Within DFT (PBEsol), a neutral vacancy on the nickel sublattice in NiTl2OsO6 in Fm-3m (40-atom cell) (remark: not the ground state; doubtful: the moment doesn't fit the electron count, so bands are partly filled on this k-mesh) is found to have a net spin magnetic moment per cell of 5.791 μ_B and a largest on-site spin moment of 1.541 μ_B.

Hf2Ta3Nb3C8 in C2/m was studied in r2SCAN+SOC, where its density of states N(E) averaged over approximately EF ± 0.4 eV equals 0.310 states/eV per atom.

Within hybrid DFT (HSE06), Mn8CN in Fm-3m is found to have a calculated band gap Eg of 0.00 eV.

Ti substituting for Hf in Hf4AlP in P4/mcc (1 in 16) was studied in TM, where its density of states N(E) averaged over approximately EF ± 0.4 eV equals 0.626 states/eV per atom.

Within GFN1-xTB (tight binding), neutral fluorine in an interstitial position in ordered Ge0.125Si0.875 in I-42m (32-atom cell) is found to have a calculated largest eigenvalue gap in the neighborhood of the Fermi level of 0.426 eV and a calculated ε(lowest unoccupied) − ε(highest occupied) of 0.000 eV.

Within HISS, a neutral indium-on-silver antisite defect (10-fold site) in Ag12In6Sn in R-3 (38-atom cell) is found to have a density of states N(E) averaged over approximately EF ± 0.4 eV of 0.230 states/eV per atom.

Within DFT (PBEsol), a (101)-oriented surface of Ir8Pt in I4/mmm (3.5 Å film) is found to have a density of states N(E) averaged over approximately EF ± 0.2 eV of 1.562 states/eV per atom.

Manganese on the copper site in CuAl7 in P4/mmm (1 in 8) was studied in DFT (LDA) (remark: doubtful), where its net spin magnetic moment per cell equals 0.000 μ_B.

A neutral sulfur interstitial in MnS2 in Pm (24-atom cell, Mn-rich) was studied in MACE-MPA-0 (machine-learned potential) (remark: doubtful: it includes the strain energy of another functional's geometry), where its energy of formation equals 2.17 eV.

Y3CuZnAg in I4/mmm was studied in AM05 (remark: doubtful: it includes the strain energy of another functional's geometry), where its excess enthalpy over a mechanical mixture of P4/mmm Y3CuZn2 and P4/mmm Y3CuAg2 equals 5.890 meV per atom.

Ta4MnNb5Ni2 in C2/m was studied in PET-OMat-S (machine-learned potential), where its Voigt–Reuss–Hill shear modulus equals 60.54 GPa, its aggregate Young's modulus Y (VRH) equals 163.8 GPa, its Γ-point frequency of the computational cell's topmost phonon branch equals 355.0 cm⁻¹, its excess enthalpy over a mechanical mixture of R-3m Ta2Nb3Ni and R-3m Ta2Mn3Ni equals 12.26 meV per atom, its Voigt-Reuss-Hill Poisson ratio ν_VRH equals 0.352 and its vL (polycrystal) equals 4.861 km/s.

A neutral Al vacancy in BaAgAlH6 in F-43m (36-atom cell) was studied in DFT (PBEsol), where its mean outward NN displacement Δr around the defect equals 0.336 Å and its maximum atomic displacement in the host lattice equals 0.336 Å.

Strontium on the barium site (7-fold site) in Ba2SnBi2 in Cc (1 in 12) was studied in HISS+SOC, where its calculated ε(lowest unoccupied) − ε(highest occupied) equals 0.076 eV.

Hf2V2C3 in C2/m was studied in DFT (PBEsol), where its cell parameter a equals 10.63 Å, its cell parameter along the b axis equals 3.130 Å, its unit-cell parameter c equals 5.223 Å, its ρ_calc equals 9.916 g/cm³, its ⟨dNN⟩ equals 2.076 Å and its interaxial angle β in the conventional cell equals 107.5 °.

SrBeAsH in P3m1 was studied in r2SCAN+D3(BJ), where its E_f equals -0.89 eV per atom.

A (110)-oriented surface of VPdAu in I4mm (9.7 Å film) was studied in DFT (LDA), where its calculated band gap Eg equals 0.00 eV.